Computed values

crystal; space group; case; functional; remark; result
Ca2Ga3Ge; Pmm2; (012) surface; DFT-r2SCAN; -; surface energy σ 0.84 J m-2
(2-1-12) trigonal SrMg₂F₆ surface; No. 162; -; DFT-r2SCAN; -; surface energy σ 0.65 J m-2
CsNaCd2; R3m; -; DFT-r2SCAN; -; "electrical resistivity of a square nanowire 8 nm wide at 300 K (r2SCAN, with any SOC correction) 40.2 micro-ohm cm; Drude relaxation time at 300 K 7.99 fs; Ziman resistivity ρe-ph at T = 77 K (r²SCAN plus SOC correction, if any) 9.44 micro-ohm cm; unscreened plasma frequency ωp from the r²SCAN functional 3.95 eV; phonon-limited TCR at 300 K (r2SCAN, including any SOC correction) 0.337 % per K; r2SCAN electrical resistivity anisotropy ratio (max/min, including any SOC correction) 13.06"
tetragonal RbInTe₂; No. 140; -; DFT-HSE06; -; calculated Eg^dir 2.16 eV
orthorhombic SiTe; No. 36; -; r²SCAN+rVV10; -; "maximum thickness-mode coupling k_t² for longitudinal bulk acoustic waves 1.2 %; maximum longitudinal piezoelectric coefficient d33 8.4 pC/N; highest longitudinal piezoelectric stress constant 0.40 C m⁻²; largest thin-film transverse piezoelectric coefficient e31,f 0.29 C m⁻²; maximum longitudinal piezoelectric voltage coefficient 63.1 mV m/N; maximum piezoelectric energy-harvesting FOM (e31,f)²/(ε_0ε_r) 0.9 GPa"
Ca3Ag4Al7; C2/m; -; DFT-r2SCAN; -; r2SCAN electron-phonon resistivity at 300 K in the lowest-resistivity direction 17.40 micro-ohm cm
orthorhombic Cu₃NbTe₂Se₂; No. 35; -; phonons at Γ and the response to a field (r²SCAN); -; "static dielectric constant used in AMSET 8.3; effective polar-optical-phonon (POP) energy 23 meV"
Ba3CoTa2O9; P-3m1; -; r²SCAN+U; without scattering by spins; "BTE-calculated LTC along the a axis at 300 K using r2SCAN+U 5.87 W/m·K; lattice thermal conductivity along the b axis at 300 K (BTE, r2SCAN+U) 5.87 W/m·K; lattice thermal conductivity along the c axis at 300 K (BTE, r2SCAN+U) 4.86 W/m·K; largest principal value of the r2SCAN+U BTE lattice thermal conductivity tensor at 300 K 5.87 W/m·K; orientation-averaged κph at 300 K with all elements monoisotopic (Boltzmann transport, r2SCAN with a Hubbard U correction) 5.55 W/m·K"
monoclinic CaTiGeO₅; No. 15; -; DD-r²SCANH with spin-orbit coupling; -; minimum direct energy gap less the fundamental gap with the dielectric-dependent hybrid DD-r²SCANH 0.04 eV
hexagonal Ti₄In₃; No. 176; -; DFT-r2SCAN; -; magnetic moment 0.00 μ_B/atom
β-Al2TiO5; Cmcm; -; r²SCAN+rVV10; -; V/N 10.1 Å3/atom
monoclinic CuCdGaS₃; No. 8; -; strained cells' levels (r²SCAN, without spin-orbit coupling); -; electron deformation potential 5.3 eV
Hf3P; P42/n; (100) surface; DFT-r2SCAN; -; vacuum work function 3.44 eV
ScTi3N4; Cmmm; -; Meep, on r²SCAN; -; "dense-line contrast of the mask 98.0 %; two-pitch best-focus delta of the mask 5.5 nm"
orthorhombic BaCu₂S₂; No. 62; -; DFT-r2SCAN; -; bulk elastic modulus 73 GPa
Cs2AgTaTe4; Fddd; -; phonons at Γ and the response to a field (r²SCAN+rVV10); -; "static dielectric constant used in AMSET 7.3; effective polar-optical-phonon (POP) energy 9 meV"